Task: estimate the PET-OMat-S (machine-learned potential) result for tetragonal Ru2LaMgGe2 (No. 99).
Answer: elastic constant C44 18.99 GPa, Poisson's ratio (Hill average) 0.310, longitudinal speed of sound in a polycrystal 4.398 km/s, transverse speed of sound in a polycrystal 2.308 km/s and elastic Debye temperature 282.5 K

Q: What does SevenNet-l3i5 (machine-learned potential) give for tetragonal NaBSiS4 (No. 82)?
A: The lowest optical phonon at the zone centre (negative if imaginary) is 91.15 cm⁻¹.